r2SCAN predicts that V_In in zinc-blende indium phosphide (net spin moment: 2 μB for charge -1, 1 μB for charge -2) (remark: the same atoms are lower as another defect; the spin is unsure; the carrier changes its orbital on the way; from an extrapolated curve; such barriers missed their lab check, and real ones can be far lower) has an E_b (Marcus), electron capture, q = -1 of 0.26 eV, a height of the crossing point above the initial-state minimum in the configuration coordinate diagram, hole capture at q = -2 of 0.30 eV and an activation barrier for capture of a hole at charge -2, Marcus model of 0.15 eV.

ωB97M-V//ωB97X-D3(BJ) predicts that loss of Cl⁺ from gas-phase ReCl4⁺ leaving neutral ReCl3 (remark: not checked against measurements) has a dissociation energy (T = 0 K) of 7.81 eV.

r2SCAN+rVV10 gives an N atom (in N2; bonded to N) of reacted N2O (split into N2 (on Ir) and O (on Ir)) on pristine Ir(111) (adsorbed at an areal density of 0.98/nm²) (remark: other products may be lower) an interatomic distance between bonded N atoms of 1.11 angstrom and a Δz above the uppermost heavy atom of the adsorbate-free surface of 3.2 angstrom.

B2GP-PLYP-D3(BJ)//ωB97X-D3(BJ) predicts that the gas-phase dissociative electron attachment e⁻ + AlH(OMe)2 → Al(OMe)2⁻ + H (remark: not checked against measurements) has a thermochemical onset at 0 K of 2.21 eV.

rev-vdW-DF2//r2SCAN+rVV10 predicts that the etch step (*Ge)(*GeH)(*Si)Si(OH) + HF(g) → (*Ge)(*GeH)(*Si)SiF + H2O(g) (HF replacing OH) on Si0.5Ge0.5(100), with OH on each dimer's Si and H on its Ge, on alternate sides of the row (at the Si that starts bonded to O at 1.66, Si at 2.36, Ge at 2.40 and Ge at 2.47 Å, whose 1.66 Å bond breaks, 1.22 nm² cell) (remark: r2SCAN+rVV10 missed its lab check on barriers; one random arrangement of the alloy) has an energy barrier from the adsorbed reactants to the transition state of 1.05 eV, a ΔE_TS vs. isolated reactants of 0.38 eV and a reverse barrier from the adsorbed products of 1.05 eV.

r2SCAN+rVV10 gives the polar Pca2₁ phase of Hf0.5Zr0.5O2 with 18.8 cat.% Er and compensating vacancies on 4.69% of O sites (zero pressure, one Hf13Zr13Er6O61 SQS) (remark: the polar phase is strongly distorted; a more distorted form of the stress-free polar phase is lower) an Er effective coordination number of 6.6, a mean Er bond length of 2.266 angstrom, a Hf effective coordination number of 6.4, a mean Hf bond length of 2.122 angstrom, a Zr effective coordination number of 6.5 and a mean Zr bond length of 2.142 angstrom.

r2SCAN+rVV10 predicts that an orthorhombic (Pca2_1) Hf0.5Zr0.5O2(001) ferroelectric capacitor with Mo(110) electrodes at zero bias (8 cation planes thick, ordered alloy, bcc Mo strained to fit the film, abrupt single-domain model, polarization counted from cubic fluorite, with 1/6 O added for each outermost cation at its top interface, polarized away from the top interface, planes counted from the interface that the polarization points away from) (remark: not checked against measurements) has an average Bader charge of the cations in cation plane 1 of 2.48 e, an average Bader charge of the cations in cation plane 2 of 2.67 e, an average Bader charge of the cations in cation plane 3 of 2.67 e, an average Bader charge of the cations in cation plane 4 of 2.67 e, an average Bader charge of the cations in cation plane 5 of 2.67 e and an average Bader charge of the cations in cation plane 6 of 2.67 e.

scalar-relativistic MP2 gives the scandium–rubidium neutral-atom pair in isolation (lowest-energy state found, with respect to the isolated atoms) (remark: not checked against measurements) a two-body interaction energy at 2.6 Å separation of 1.226 eV, a two-body interaction energy at 2.8 Å separation of 0.946 eV and a two-body interaction energy at 3 Å separation of 0.790 eV.